crystal; symmetry; system; theory; remark; result
Heusler FeCo2Ga(110); -; t_film = 8.0 Å; HSE06 hybrid DFT; -; magnetic moment 1.55 Bohr magnetons per atom
4H-niobium diselenide; -; Cd_Nb (site 3 of 3), sublattice concentration 1/12; HSE06+D3(BJ); -; density of states within about 0.4 eV of the Fermi energy 0.541 states/eV per atom
Sr4N2BrI; R-3m; P_N, sublattice concentration 1/8; GGA-PBEsol; -; substitution energy -0.26 eV
ZrSnS2Se2; C2/m; sheet, 3 layers; r2SCAN+rVV10; -; E_vac − E_CBM 6.21 eV
Rh6CoPt2; -; (100)-oriented slab, around 11 Å in thickness, indices relative to the ordered structure's axes; GGA-PBEsol; -; "density of states within about 0.2 eV of the Fermi energy 1.617 states/eV per atom; spin polarization near the Fermi level -2.81 %; maximum local spin moment 1.854 μB"
Cr6PdRh; Pm-3; -; revTPSS; doubtful: it includes the strain energy of another functional's geometry; alloy formation enthalpy from the Pm-3n parent compounds Cr3Rh and Cr3Pd 0.801 meV per atom
Co2PdNi5(11-20); R3m; t_film = 5.0 Å; r2SCAN meta-GGA; -; "density of states within about 0.2 eV of the Fermi energy 0.820 states/eV per atom; spin polarization near the Fermi level -63.60 %; maximum local spin moment 2.151 μB"
Cd2SnGeP4; I-4; -; PET-MAD-S 1.6 (machine-learned potential); without LO-TO splitting; highest optical phonon frequency at Γ 355 1/cm
Zr2TiS6; -; Vac_Zr[0] in a sheet, relative to the pure elements, supercell of 27 atoms; MS2; doubtful: it includes the strain energy of another functional's geometry; E_form 6.87 eV
HfWO5; Cc; -; r2SCAN meta-GGA; -; "a-axis lattice constant 13.02 Å; b-axis lattice constant 4.874 Å; lattice parameter c 5.622 Å"
Fe5Co6Si; Immm; -; PET-OMat-S (machine-learned potential); -; lowest Γ-point phonon frequency excluding acoustic modes (imaginary reported as negative) 112.2 1/cm
CaY2Al9; R-3m; neutral Y-on-Al antisite (site 2 of 3), 48-atom cell, from the pure elements; HSE06 hybrid DFT; doubtful: it includes the strain energy of another functional's geometry; E_form -0.02 eV